Calculated properties

binary-encounter-Bethe (BEB) theory on G0W0 levels//ωB97X-D3(BJ) gives gaseous Be(OH)2 (name: dihydroxoberyllium) (remark: not checked against measurements) an electron energy at the peak of the ionization cross section of 88 eV.
binary-encounter-Bethe (BEB) theory on G0W0 levels//ωB97X-D3(BJ) gives gaseous GeCl2Br2 (name: dibromodichlorogermane) (remark: not checked against measurements) an electron energy at the peak of the ionization cross section of 64 eV.
binary-encounter-Bethe (BEB) theory on G0W0 levels//ωB97X-D3(BJ) predicts that gaseous CMe4 (name: neopentane) (remark: not checked against measurements) has an electron energy at the peak of the ionization cross section of 73 eV.
binary-encounter-Bethe (BEB) theory on G0W0 levels//ωB97X-D3(BJ) predicts that gaseous AsH2Ph (name: phenylarsine) (remark: not checked against measurements) has an electron energy at the peak of the ionization cross section of 67 eV.
binary-encounter-Bethe (BEB) theory on G0W0 levels//ωB97X-D3(BJ) gives gaseous LiF (name: lithium fluoride) (remark: not checked against measurements) an electron energy at the peak of the ionization cross section of 91 eV.
binary-encounter-Bethe (BEB) theory on G0W0 levels//ωB97X-D3(BJ) gives gaseous SnHEt2 (name: diethylhydridotin) (remark: not checked against measurements) an electron energy at the peak of the ionization cross section of 64 eV.
binary-encounter-Bethe (BEB) theory on G0W0 levels//ωB97X-D3(BJ) gives gaseous BCl3(PH3) (name: trichloro(phosphine)boron) (remark: not checked against measurements) an electron energy at the peak of the ionization cross section of 66 eV.
binary-encounter-Bethe (BEB) theory on G0W0 levels//ωB97X-D3(BJ) gives gaseous CF2I2 (name: difluorodiiodomethane) (remark: not checked against measurements) an electron energy at the peak of the ionization cross section of 68 eV.
binary-encounter-Bethe (BEB) theory on G0W0 levels//ωB97X-D3(BJ) predicts that gaseous SiCl3(NSi2H6) (name: trichloro(disilylamino)silane) (remark: not checked against measurements) has an electron energy at the peak of the ionization cross section of 68 eV.
binary-encounter-Bethe (BEB) theory on G0W0 levels//ωB97X-D3(BJ) predicts that gaseous Sn(SMe)4 (name: tetrakis(methanethiolato)tin) (remark: not checked against measurements) has an electron energy at the peak of the ionization cross section of 62 eV.
binary-encounter-Bethe (BEB) theory on G0W0 levels//ωB97X-D3(BJ) gives gaseous 1-C4H8 (name: 1-butene) (remark: not checked against measurements) an electron energy at the peak of the ionization cross section of 72 eV.
binary-encounter-Bethe (BEB) theory on G0W0 levels//ωB97X-D3(BJ) gives gaseous GeFBr2 (name: dibromofluorogermyl radical) (remark: not checked against measurements) an electron energy at the peak of the ionization cross section of 68 eV.
binary-encounter-Bethe (BEB) theory on G0W0 levels//ωB97X-D3(BJ) gives gaseous InMe2(tBu) (name: (tert-butyl)dimethylindium) (remark: not checked against measurements) an electron energy at the peak of the ionization cross section of 72 eV.
binary-encounter-Bethe (BEB) theory on G0W0 levels//ωB97X-D3(BJ) predicts that gaseous GaH(PH3) (name: hydrido(phosphine)gallium) (remark: not checked against measurements) has an electron energy at the peak of the ionization cross section of 58 eV.
binary-encounter-Bethe (BEB) theory on G0W0 levels//ωB97X-D3(BJ) predicts that gaseous SnMe3(OSiH3) (name: trimethyl(siloxo)tin) (remark: not checked against measurements) has an electron energy at the peak of the ionization cross section of 70 eV.
binary-encounter-Bethe (BEB) theory on G0W0 levels//ωB97X-D3(BJ) predicts that gaseous Se(OH)(OiPr) (name: hydroxo(isopropoxo)selenium) (remark: not checked against measurements) has an electron energy at the peak of the ionization cross section of 76 eV.
binary-encounter-Bethe (BEB) theory on G0W0 levels//ωB97X-D3(BJ) gives gaseous AlCl2(NMe3) (name: dichloro(trimethylamine)aluminium) (remark: not checked against measurements) an electron energy at the peak of the ionization cross section of 68 eV.